When tetragonal B2AsP in P-4m2 is calculated with HSE06 hybrid DFT, the theoretical band gap is 1.61 eV.